DFT-r2SCAN run on orthorhombic lead monosulfide (Immm, #71) finished: conduction-band density of states effective mass = 0.59 m0, m*e along the lightest axis = 0.24 m0, electron effective mass in the heaviest direction = 0.60 m0, CB to CB+1 separation ΔE at the CBM k-point = 0.46 eV, density of states effective mass of holes mdh = 0.92 m0, mh* along the lightest direction = 0.25 m0; vs experimental value: PbS (halite, Fm-3m): electron mass = 0.16 m_e, hole mass = 0.1 m_e (density-of-states)
r2SCAN+rVV10 run on rhombohedral BaSn2I6 (R-3m, #166) finished: conduction-band density of states effective mass = 0.58 m0, m*e along the lightest axis = 0.29 m0, electron effective mass in the heaviest direction = 14.96 m0, CB to CB+1 separation ΔE at the CBM k-point = 0.12 eV, density of states effective mass of holes mdh = 2.75 m0, mh* along the lightest direction = 1.05 m0
r2SCAN+rVV10 run on tetragonal calcium hydride bromide (P4/nmm, #129) finished: conduction-band density of states effective mass = 0.89 m0, m*e along the lightest axis = 0.55 m0, electron effective mass in the heaviest direction = 2.68 m0, CB to CB+1 separation ΔE at the CBM k-point = 0.70 eV, density of states effective mass of holes mdh = 1.46 m0, mh* along the lightest direction = 0.47 m0
r2SCAN+rVV10 run on monoclinic MgAsSe2I (C2/m, #12) finished: conduction-band density of states effective mass = 0.819 m0, m*e along the lightest axis = 0.15 m0, electron effective mass in the heaviest direction = 2.012 m0, CB to CB+1 separation ΔE at the CBM k-point = 1.07 eV, density of states effective mass of holes mdh = 1.748 m0, mh* along the lightest direction = 0.388 m0
r2SCAN+rVV10 run on tetragonal BiSbOS2 (P4/nmm, #129) finished: conduction-band density of states effective mass = 1.31 m0, m*e along the lightest axis = 0.12 m0, electron effective mass in the heaviest direction = 9.65 m0, CB to CB+1 separation ΔE at the CBM k-point = 0.13 eV, density of states effective mass of holes mdh = 0.53 m0, mh* along the lightest direction = 0.04 m0
r2SCAN+rVV10 run on CaFeO2 (P-4m2) finished: conduction-band density of states effective mass = 0.44 m0, m*e along the lightest axis = 0.16 m0, electron effective mass in the heaviest direction = 0.79 m0, CB to CB+1 separation ΔE at the CBM k-point = 0.93 eV, density of states effective mass of holes mdh = 10.43 m0, mh* along the lightest direction = 1.62 m0
DFT-r2SCAN run on tetragonal thallic arsenate (I-4, #82) finished: conduction-band density of states effective mass = 0.52 m0, m*e along the lightest axis = 0.49 m0, electron effective mass in the heaviest direction = 0.61 m0, CB to CB+1 separation ΔE at the CBM k-point = 5.00 eV, density of states effective mass of holes mdh = 3.20 m0, mh* along the lightest direction = 3.19 m0
r2SCAN+rVV10 run on Pb3V2O8 (R-3m) finished: conduction-band density of states effective mass = 11.40 m0, m*e along the lightest axis = 4.96 m0, electron effective mass in the heaviest direction = 5.09 m0, CB to CB+1 separation ΔE at the CBM k-point = 0.00 eV, density of states effective mass of holes mdh = 6.85 m0, mh* along the lightest direction = 1.45 m0
DFT-r2SCAN run on TlAuO2 (Cmcm) finished: conduction-band density of states effective mass = 0.63 m0, m*e along the lightest axis = 0.30 m0, electron effective mass in the heaviest direction = 1.40 m0, CB to CB+1 separation ΔE at the CBM k-point = 1.56 eV, density of states effective mass of holes mdh = 4.70 m0, mh* along the lightest direction = 2.57 m0
r2SCAN+rVV10 run on orthorhombic NaYZnSe3 (Cmcm, #63) finished: conduction-band density of states effective mass = 0.85 m0, m*e along the lightest axis = 0.30 m0, electron effective mass in the heaviest direction = 1.11 m0, CB to CB+1 separation ΔE at the CBM k-point = 0.36 eV, density of states effective mass of holes mdh = 2.74 m0, mh* along the lightest direction = 0.52 m0
r2SCAN+D4 run on orthorhombic Zn3Te2I2 (Pmc21, #26) finished: conduction-band density of states effective mass = 0.20 m0, smallest vertical gap to the next band up among states near the conduction band edge = 0.24 eV, m*e along the lightest axis = 0.18 m0, electron effective mass in the heaviest direction = 0.27 m0, CB to CB+1 separation ΔE at the CBM k-point = 0.30 eV, density of states effective mass of holes mdh = 1.09 m0
r2SCAN+rVV10 run on orthorhombic vanadium(III) oxide bromide (Pmmn, #59) finished: conduction-band density of states effective mass = 7.20 m0, m*e along the lightest axis = 1.73 m0, electron effective mass in the heaviest direction = 41.73 m0, CB to CB+1 separation ΔE at the CBM k-point = 0.15 eV, density of states effective mass of holes mdh = 11.03 m0, mh* along the lightest direction = 4.75 m0
r2SCAN+rVV10 run on monoclinic BeCN2 (Pc, #7) finished: conduction-band density of states effective mass = 1.11 m0, m*e along the lightest axis = 0.30 m0, electron effective mass in the heaviest direction = 13.27 m0, CB to CB+1 separation ΔE at the CBM k-point = 4.92 eV, density of states effective mass of holes mdh = 1.66 m0, mh* along the lightest direction = 0.38 m0
DFT-r2SCAN run on rhombohedral LuY(BO3)2 (R-3, #148) finished: conduction-band density of states effective mass = 2.61 m0, m*e along the lightest axis = 1.18 m0, electron effective mass in the heaviest direction = 1.18 m0, CB to CB+1 separation ΔE at the CBM k-point = 0.60 eV, density of states effective mass of holes mdh = 4.09 m0, mh* along the lightest direction = 1.55 m0
r2SCAN+U run on ilmenite-type manganese metastannate finished: conduction-band density of states effective mass = 0.29 m0, smallest vertical gap to the next band up among states near the conduction band edge = 3.29 eV, m*e along the lightest axis = 0.29 m0, electron effective mass in the heaviest direction = 0.32 m0, CB to CB+1 separation ΔE at the CBM k-point = 3.39 eV, density of states effective mass of holes mdh = 6.06 m0
r2SCAN+rVV10 run on trigonal SrMn2P2 (P-3m1, #164) finished: conduction-band density of states effective mass = 2.33 m0, m*e along the lightest axis = 0.86 m0, electron effective mass in the heaviest direction = 0.88 m0, CB to CB+1 separation ΔE at the CBM k-point = 1.23 eV, density of states effective mass of holes mdh = 0.97 m0, mh* along the lightest direction = 0.37 m0
DFT-r2SCAN run on tetragonal manganese germanium phosphide (I-42d, #122) finished: conduction-band density of states effective mass = 0.78 m0, m*e along the lightest axis = 0.61 m0, electron effective mass in the heaviest direction = 1.41 m0, CB to CB+1 separation ΔE at the CBM k-point = 0.14 eV, density of states effective mass of holes mdh = 3.00 m0, mh* along the lightest direction = 0.99 m0
r2SCAN+rVV10 run on monoclinic potassium bismuth disulfide (C2/c, #15) finished: conduction-band density of states effective mass = 1.12 m0, m*e along the lightest axis = 0.26 m0, electron effective mass in the heaviest direction = 2.79 m0, CB to CB+1 separation ΔE at the CBM k-point = 0.02 eV, density of states effective mass of holes mdh = 1.43 m0, mh* along the lightest direction = 0.87 m0
DFT-r2SCAN run on orthorhombic LiCaAs (Pnma, #62) finished: conduction-band density of states effective mass = 1.19 m0, m*e along the lightest axis = 0.33 m0, electron effective mass in the heaviest direction = 1.31 m0, CB to CB+1 separation ΔE at the CBM k-point = 0.54 eV, density of states effective mass of holes mdh = 0.49 m0, mh* along the lightest direction = 0.23 m0
DFT-r2SCAN run on tetragonal Rb4TiO4 (I-4, #82) finished: conduction-band density of states effective mass = 0.64 m0, m*e along the lightest axis = 0.59 m0, electron effective mass in the heaviest direction = 0.76 m0, CB to CB+1 separation ΔE at the CBM k-point = 2.96 eV, density of states effective mass of holes mdh = 21.44 m0, mh* along the lightest direction = 16.52 m0
r2SCAN+rVV10 run on SrMg2N2 (P-3m1) finished: conduction-band density of states effective mass = 1.04 m0, m*e along the lightest axis = 0.40 m0, electron effective mass in the heaviest direction = 0.83 m0, CB to CB+1 separation ΔE at the CBM k-point = 2.21 eV, density of states effective mass of holes mdh = 3.33 m0, mh* along the lightest direction = 1.27 m0
r2SCAN+rVV10 run on tetragonal BeIn2Te4 (I-42m, #121) finished: conduction-band density of states effective mass = 0.27 m0, m*e along the lightest axis = 0.19 m0, electron effective mass in the heaviest direction = 0.33 m0, CB to CB+1 separation ΔE at the CBM k-point = 1.41 eV, density of states effective mass of holes mdh = 0.99 m0, mh* along the lightest direction = 0.51 m0
r2SCAN+rVV10 run on cubic Mn3As2 (Pn-3m, #224) finished: conduction-band density of states effective mass = 2.27 m0, m*e along the lightest axis = 1.05 m0, electron effective mass in the heaviest direction = 1.05 m0, CB to CB+1 separation ΔE at the CBM k-point = 0.54 eV, density of states effective mass of holes mdh = 6.76 m0, mh* along the lightest direction = 1.30 m0
r2SCAN+rVV10 run on rhombohedral Mg2SbI (R-3m, #166) finished: conduction-band density of states effective mass = 0.51 m0, m*e along the lightest axis = 0.23 m0, electron effective mass in the heaviest direction = 0.26 m0, CB to CB+1 separation ΔE at the CBM k-point = 2.14 eV, density of states effective mass of holes mdh = 1.66 m0, mh* along the lightest direction = 0.35 m0
r2SCAN+rVV10 run on rhombohedral TlAsO3 (R-3, #148) finished: conduction-band density of states effective mass = 3.31 m0, m*e along the lightest axis = 0.64 m0, electron effective mass in the heaviest direction = 3.93 m0, CB to CB+1 separation ΔE at the CBM k-point = 1.41 eV, density of states effective mass of holes mdh = 0.60 m0, mh* along the lightest direction = 0.28 m0
DFT-r2SCAN run on Lu2AgAuO4 (P2/m) finished: conduction-band density of states effective mass = 0.72 m0, m*e along the lightest axis = 0.35 m0, electron effective mass in the heaviest direction = 1.33 m0, CB to CB+1 separation ΔE at the CBM k-point = 1.11 eV, density of states effective mass of holes mdh = 3.06 m0, mh* along the lightest direction = 0.75 m0
DFT-r2SCAN run on 3R-copper(I) gallium oxide finished: conduction-band density of states effective mass = 0.50 m0, m*e along the lightest axis = 0.40 m0, electron effective mass in the heaviest direction = 0.57 m0, CB to CB+1 separation ΔE at the CBM k-point = 4.21 eV, density of states effective mass of holes mdh = 14.12 m0, mh* along the lightest direction = 1.60 m0
DFT-r2SCAN run on Li2O2 (P-62m) finished: conduction-band density of states effective mass = 3.13 m0, m*e along the lightest axis = 0.28 m0, electron effective mass in the heaviest direction = 13.95 m0, CB to CB+1 separation ΔE at the CBM k-point = 0.23 eV, density of states effective mass of holes mdh = 3.92 m0, mh* along the lightest direction = 1.38 m0
r2SCAN+rVV10 run on tetragonal Sr3Sc2O5Cl2 (I4/mmm, #139) finished: conduction-band density of states effective mass = 1.47 m0, m*e along the lightest axis = 0.56 m0, CB to CB+1 separation ΔE at the CBM k-point = 0.23 eV, density of states effective mass of holes mdh = 3.52 m0, mh* along the lightest direction = 1.21 m0, energy separation to the next band at the valence band maximum = 0.02 eV
DFT-r2SCAN run on tetragonal AgSeF5 (P4, #75) finished: conduction-band density of states effective mass = 2.04 m0, m*e along the lightest axis = 0.50 m0, electron effective mass in the heaviest direction = 4.08 m0, CB to CB+1 separation ΔE at the CBM k-point = 1.83 eV, hole density-of-states effective mass (r2SCAN) = 2.47 m0, mh* along the lightest direction = 0.82 m0
DFT-r2SCAN run on trigonal SrMg2Sb2 (P-3m1, #164) finished: conduction-band density of states effective mass = 1.14 m0, m*e along the lightest axis = 0.24 m0, electron effective mass in the heaviest direction = 1.40 m0, CB to CB+1 separation ΔE at the CBM k-point = 1.82 eV, density of states effective mass of holes mdh = 1.18 m0, mh* along the lightest direction = 0.49 m0
r2SCAN+rVV10 run on SrAl2P2 (P63/mmc) finished: conduction-band density of states effective mass = 1.59 m0, m*e along the lightest axis = 0.26 m0, electron effective mass in the heaviest direction = 4.35 m0, CB to CB+1 separation ΔE at the CBM k-point = 0.05 eV, density of states effective mass of holes mdh = 0.32 m0, mh* along the lightest direction = 0.11 m0